Within scalar-relativistic r²SCAN, the cobalt–molybdenum neutral-atom pair in isolation (in the lowest electronic state located) is found to have an energy of the highest occupied orbital at an internuclear distance of 0.25 Å of -3.80 eV, an energy of the highest occupied orbital at an internuclear distance of 0.3 Å of -4.46 eV, an energy of the highest occupied orbital at an internuclear distance of 0.35 Å of -4.04 eV, an energy of the highest occupied orbital at an internuclear distance of 0.4 Å of -3.46 eV, an energy of the highest occupied orbital at an internuclear distance of 0.45 Å of -3.50 eV and an energy of the highest occupied orbital at an internuclear distance of 0.5 Å of -3.41 eV.
Within scalar-relativistic r²SCAN, the titanium–mercury neutral-atom pair in isolation (in the lowest electronic state located) is found to have an energy of the highest occupied orbital at an internuclear distance of 0.7 Å of -3.98 eV, an energy of the highest occupied orbital at an internuclear distance of 0.8 Å of -3.32 eV, an energy of the highest occupied orbital at an internuclear distance of 0.9 Å of -2.93 eV, an energy of the highest occupied orbital at an internuclear distance of 1 Å of -3.03 eV, an energy of the highest occupied orbital at an internuclear distance of 1.1 Å of -3.32 eV and an energy of the highest occupied orbital at an internuclear distance of 1.2 Å of -3.58 eV.
Within scalar-relativistic r²SCAN, the germanium–barium neutral-atom pair in isolation (in the lowest electronic state located) is found to have an energy of the highest occupied orbital at an internuclear distance of 0.7 Å of -3.87 eV, an energy of the highest occupied orbital at an internuclear distance of 0.8 Å of -3.66 eV, an energy of the highest occupied orbital at an internuclear distance of 0.9 Å of -3.77 eV, an energy of the highest occupied orbital at an internuclear distance of 1 Å of -3.91 eV, an energy of the highest occupied orbital at an internuclear distance of 1.1 Å of -3.99 eV and an energy of the highest occupied orbital at an internuclear distance of 1.2 Å of -4.01 eV.
Within scalar-relativistic r²SCAN, the zinc–cadmium neutral-atom pair in isolation (in the lowest electronic state located) (remark: the basis may hold a barely bound electron too tightly) is found to have an energy of the highest occupied orbital at an internuclear distance of 0.3 Å of -0.90 eV.
the sulfur–cadmium neutral-atom pair in isolation (in the lowest electronic state located) was studied in scalar-relativistic r²SCAN, where its energy of the highest occupied orbital at an internuclear distance of 1.2 Å equals -6.85 eV, its energy of the highest occupied orbital at an internuclear distance of 1.3 Å equals -6.69 eV, its energy of the highest occupied orbital at an internuclear distance of 1.4 Å equals -6.56 eV, its energy of the highest occupied orbital at an internuclear distance of 1.5 Å equals -6.42 eV, its energy of the highest occupied orbital at an internuclear distance of 1.6 Å equals -6.28 eV and its energy of the highest occupied orbital at an internuclear distance of 1.8 Å equals -5.99 eV.
Within scalar-relativistic r²SCAN, the beryllium–palladium neutral-atom pair in isolation (in the lowest electronic state located) is found to have an energy of the highest occupied orbital at an internuclear distance of 0.9 Å of -3.87 eV, an energy of the highest occupied orbital at an internuclear distance of 1 Å of -4.59 eV, an energy of the highest occupied orbital at an internuclear distance of 1.1 Å of -5.15 eV, an energy of the highest occupied orbital at an internuclear distance of 1.2 Å of -5.47 eV, an energy of the highest occupied orbital at an internuclear distance of 1.3 Å of -5.60 eV and an energy of the highest occupied orbital at an internuclear distance of 1.4 Å of -5.61 eV.
Within scalar-relativistic r²SCAN, the neon–arsenic neutral-atom pair in isolation (in the lowest electronic state located) is found to have an energy of the highest occupied orbital at an internuclear distance of 2.8 Å of -6.07 eV, an energy of the highest occupied orbital at an internuclear distance of 3 Å of -6.17 eV and an energy of the highest occupied orbital at an internuclear distance of 3.25 Å of -6.25 eV.
the rubidium–platinum neutral-atom pair in isolation (in the lowest electronic state located) was studied in scalar-relativistic r²SCAN, where its energy of the highest occupied orbital at an internuclear distance of 0.35 Å equals -3.34 eV, its energy of the highest occupied orbital at an internuclear distance of 0.4 Å equals -3.70 eV, its energy of the highest occupied orbital at an internuclear distance of 0.45 Å equals -2.46 eV, its energy of the highest occupied orbital at an internuclear distance of 0.5 Å equals -2.07 eV, its energy of the highest occupied orbital at an internuclear distance of 0.6 Å equals -2.64 eV and its energy of the highest occupied orbital at an internuclear distance of 0.7 Å equals -2.36 eV.
Within scalar-relativistic r²SCAN, the germanium–lutetium neutral-atom pair in isolation (in the lowest electronic state located) is found to have an energy of the highest occupied orbital at an internuclear distance of 0.8 Å of -4.60 eV, an energy of the highest occupied orbital at an internuclear distance of 0.9 Å of -3.93 eV, an energy of the highest occupied orbital at an internuclear distance of 1 Å of -3.28 eV, an energy of the highest occupied orbital at an internuclear distance of 1.1 Å of -3.93 eV, an energy of the highest occupied orbital at an internuclear distance of 1.2 Å of -3.98 eV and an energy of the highest occupied orbital at an internuclear distance of 1.3 Å of -4.02 eV.
Within scalar-relativistic r²SCAN, the hydrogen–bismuth neutral-atom pair in isolation (in the lowest electronic state located) is found to have an energy of the highest occupied orbital at an internuclear distance of 0.07 Å of -5.29 eV, an energy of the highest occupied orbital at an internuclear distance of 0.1 Å of -5.30 eV, an energy of the highest occupied orbital at an internuclear distance of 0.125 Å of -5.34 eV, an energy of the highest occupied orbital at an internuclear distance of 0.15 Å of -5.37 eV, an energy of the highest occupied orbital at an internuclear distance of 0.2 Å of -5.39 eV and an energy of the highest occupied orbital at an internuclear distance of 0.25 Å of -5.43 eV.
the cadmium–xenon neutral-atom pair in isolation (in the lowest electronic state located) was studied in scalar-relativistic r²SCAN, where its energy of the highest occupied orbital at an internuclear distance of 1.4 Å equals -3.50 eV, its energy of the highest occupied orbital at an internuclear distance of 1.5 Å equals -3.54 eV, its energy of the highest occupied orbital at an internuclear distance of 1.6 Å equals -3.58 eV, its energy of the highest occupied orbital at an internuclear distance of 1.8 Å equals -3.70 eV, its energy of the highest occupied orbital at an internuclear distance of 2 Å equals -3.88 eV and its energy of the highest occupied orbital at an internuclear distance of 2.2 Å equals -4.13 eV.
the silver–iodine neutral-atom pair in isolation (in the lowest electronic state located) was studied in scalar-relativistic r²SCAN, where its energy of the highest occupied orbital at an internuclear distance of 0.35 Å equals -5.38 eV, its energy of the highest occupied orbital at an internuclear distance of 0.4 Å equals -5.40 eV, its energy of the highest occupied orbital at an internuclear distance of 0.45 Å equals -5.47 eV, its energy of the highest occupied orbital at an internuclear distance of 0.5 Å equals -4.98 eV, its energy of the highest occupied orbital at an internuclear distance of 0.6 Å equals -4.33 eV and its energy of the highest occupied orbital at an internuclear distance of 0.7 Å equals -2.79 eV.
the germanium–rhodium neutral-atom pair in isolation (in the lowest electronic state located) was studied in scalar-relativistic r²SCAN, where its energy of the highest occupied orbital at an internuclear distance of 0.7 Å equals -3.65 eV, its energy of the highest occupied orbital at an internuclear distance of 0.8 Å equals -4.13 eV, its energy of the highest occupied orbital at an internuclear distance of 0.9 Å equals -4.75 eV, its energy of the highest occupied orbital at an internuclear distance of 1 Å equals -4.64 eV, its energy of the highest occupied orbital at an internuclear distance of 1.1 Å equals -3.59 eV and its energy of the highest occupied orbital at an internuclear distance of 1.2 Å equals -3.72 eV.
the xenon–lutetium neutral-atom pair in isolation (in the lowest electronic state located) was studied in scalar-relativistic r²SCAN, where its energy of the highest occupied orbital at an internuclear distance of 0.9 Å equals -3.61 eV, its energy of the highest occupied orbital at an internuclear distance of 1 Å equals -3.81 eV, its energy of the highest occupied orbital at an internuclear distance of 1.1 Å equals -3.97 eV, its energy of the highest occupied orbital at an internuclear distance of 1.2 Å equals -3.48 eV, its energy of the highest occupied orbital at an internuclear distance of 1.3 Å equals -2.85 eV and its energy of the highest occupied orbital at an internuclear distance of 1.4 Å equals -3.45 eV.
the helium–vanadium neutral-atom pair in isolation (in the lowest electronic state located) was studied in scalar-relativistic r²SCAN, where its energy of the highest occupied orbital at an internuclear distance of 1.2 Å equals -2.54 eV, its energy of the highest occupied orbital at an internuclear distance of 1.3 Å equals -2.61 eV, its energy of the highest occupied orbital at an internuclear distance of 1.4 Å equals -2.66 eV, its energy of the highest occupied orbital at an internuclear distance of 1.5 Å equals -2.70 eV, its energy of the highest occupied orbital at an internuclear distance of 1.6 Å equals -2.73 eV and its energy of the highest occupied orbital at an internuclear distance of 1.8 Å equals -2.78 eV.
Within scalar-relativistic r²SCAN, the aluminum–tantalum neutral-atom pair in isolation (in the lowest electronic state located) is found to have an energy of the highest occupied orbital at an internuclear distance of 1.2 Å of -3.49 eV, an energy of the highest occupied orbital at an internuclear distance of 1.3 Å of -4.05 eV, an energy of the highest occupied orbital at an internuclear distance of 1.4 Å of -4.15 eV, an energy of the highest occupied orbital at an internuclear distance of 1.5 Å of -4.25 eV, an energy of the highest occupied orbital at an internuclear distance of 1.6 Å of -4.21 eV and an energy of the highest occupied orbital at an internuclear distance of 1.8 Å of -4.10 eV.